DFT results

Calculations on a free-standing slab model of the anatase (I41/amd) TiO2 (101) surface containing 6 cation layers (2×1 cell, bare, doped with 1 Ta for Ti and 1 N for O per 39 Å² cell, dopants in the outermost cation layer) with r²SCAN+rVV10 (remark: not checked against measurements) yield a solution energy (taking up monoclinic TaON and giving off rutile TiO2) of 0.233 eV per Ta and a change on doping in the vacuum-level step (face near the dopants minus far face) of -0.08 eV.